According to DFT-r2SCAN, a tungsten dopant on a germanium site (W_Ge) in CoMnGe (P6₃/mmc, No. 194) (substituted fraction x = 1/12) has a D(E) averaged from about 0.4 eV below to about 0.4 eV above EF of 0.619 states/eV per atom, a near-EF spin polarization of -16.71 %, a total spin magnetic moment of the cell of 43.78 μ_B and a largest local spin magnetic moment μ_spin of 3.348 μ_B.
At the DFT-HSE06 level, the Ge₅Si (1 0 0) surface (P2₁/m, No. 11) (13.8 Å layer with hydrogen surface passivation) shows a computed direct band gap of 1.617 eV and an E_surf with the bulk solid and H₂ molecules as reference states of 0.426 J/m2.
At the DFT-r2SCAN level, AlCo₂Si (Fm3̄m, No. 225) shows a C12 of 157.2 GPa, a C44 of 145.7 GPa, a largest local spin magnetic moment μ_spin of 0.732 μ_B, a Poisson's ratio from the Hill-averaged bulk and shear moduli of 0.265, a longitudinal sound velocity vl (polycrystalline) of 7.615 km s⁻¹ and a vt (polycrystal) of 4.306 km s⁻¹.
According to GW (G0W0 from r2SCAN), the ordered Ge₀.₇₅Si₀.₂₅ (0 0 1) surface (P2₁/m, No. 11) (13.0 Å layer with hydrogen surface passivation) has a computed electronic band gap of 1.4 eV.
At the DFT-r2SCAN level, the Pd₂SrP₄ (1 0 0) surface (I4/mmm, No. 139) (slab thickness = 13.8 Å) shows a surface energy σ of 0.6 J/m2.
According to DFT-r2SCAN, the CuRh₃Mg₄ (1 0 0) surface (I4/mmm, No. 139) (slab thickness = 6.6 Å) has a D(E) averaged from about 0.2 eV below to about 0.2 eV above EF of 0.516 states/eV per atom.
According to DFT (LDA), MnTe2 (P-3m1) (remark: doubtful) has a Hill-averaged shear modulus GH of 24.56 GPa, a VRH Young's modulus of 61.92 GPa, a C11 of 94.78 GPa, a C12 of 19.12 GPa, a C13 of 29.56 GPa and a C33 of 52.00 GPa.
At the MGGAC level, a neutral tantalum vacancy (V_Ta) (next to 2 As and 4 P) in MoTa₃AsP₃ (Amm2, No. 38) (calculated in a cell of 24 atoms) shows a D(E) averaged from about 0.4 eV below to about 0.4 eV above EF of 0.385 states/eV per atom.
According to DFT-HSE06, As substituting for P in In2Al2PSb3 (P-4m2) (1 in 4) has a computed largest gap near EF of 1.039 eV and a computed E_LUMO − E_HOMO of 1.039 eV.
According to DFT-PBEsol, Mg substituting for In (10-fold site) in RhIn5 (I4/mcm) (1 in 20) has an energy of substitution of -0.4 eV.
According to DFT (LDA), the ordered In₀.₂₅Al₀.₇₅N (112̄0) surface (R3m, No. 160) (slab thickness = 4.8 Å) has an E_vac − E_CBM of 4.4 eV.
At the optB88-vdW+U level, Ba2UMnS2O4 (I4/mmm) shows a net magnetization of 0.5 μ_B/atom.
At the DFT-r2SCAN level, a neutral native gallium interstitial (Gaᵢ) in TiGaCr₃Se₈ (R3m, No. 160) (calculated in a cell of 26 atoms) (remark: doubtful: the moment doesn't fit the electron count, so bands are partly filled on this k-mesh) shows a total spin magnetic moment of the cell of 18.74 μ_B and a largest local spin magnetic moment μ_spin of 3.043 μ_B.
According to DFT-HSE06, PdPtSc₂ (P4/mmm, No. 123) has a D(E) averaged from about 0.4 eV below to about 0.4 eV above EF of 0.481 states/eV per atom.
At the DFT-r2SCAN level, LaInSe2 (R-3m) shows a C44 of 20.14 GPa, a Poisson's ratio from the Hill-averaged bulk and shear moduli of 0.282, a longitudinal sound velocity vl (polycrystalline) of 3.402 km s⁻¹, a vt (polycrystal) of 1.876 km s⁻¹ and a Debye temperature derived from elastic moduli of 196.2 K.
At the WC level, Cs₅HBr₄ (Fmmm, No. 69) shows a computed largest gap near EF of 2.706 eV and a computed E_LUMO − E_HOMO of 2.706 eV.
According to DFT-HSE06, the Bi₂O₂S (0 0 1) surface (Pnnm, No. 58) (slab thickness = 7.6 Å) has a computed electronic band gap of 2.5 eV.
At the DFT-r2SCAN level, a neutral Se-on-S antisite in Pb7S2Se2Te3 (C2/m) (42-atom cell) shows a computed largest gap near EF of 0.793 eV and a computed E_LUMO − E_HOMO of 0.793 eV.
At the DFT-HSE06 level, the ordered K₁.₅Na₁.₅Bi (112̄0) surface (P3m1, No. 156) (slab thickness = 11.3 Å) shows a computed direct band gap of 0.593 eV.
According to r2SCAN+D3(BJ), a 2D form of Mg₂SeI₂ (R3̄m, No. 166) (2L) has a harmonic average of the effective mass of holes over crystal directions of 0.533 m₀.
At the mBEEF level, a vanadium dopant on a tungsten site in RuWB₄ (P6̄m2, No. 187) (substituted fraction x = 1/4) shows a D(E) averaged from about 0.4 eV below to about 0.4 eV above EF of 0.324 states/eV per atom.
According to optB86b-vdW, the Ti₃Hf₃Ge₂Si (101̄0) surface (P6̄2m, No. 189) (slab thickness = 6.0 Å) (remark: doubtful: it includes the strain energy of another functional's geometry) has a surface energy σ of 2.5 J/m2.
According to optB88-vdW, the Ir₂HfSc (1 1 0) surface (P4/mmm, No. 123) (slab thickness = 8.8 Å) (remark: doubtful) has a D(E) averaged from about 0.2 eV below to about 0.2 eV above EF of 0.628 states/eV per atom.
At the DFT-r2SCAN level, the (110) surface of TiNb2Cu (P4mm) (9.2 Å film) shows a D(E) averaged from about 0.2 eV below to about 0.2 eV above EF of 1.010 states/eV per atom.